Task: estimate the revPBE result for cubic Ga1 N4 Y3 in P-43m, cubic.
Answer: atomic volume 17.0 Å3/atom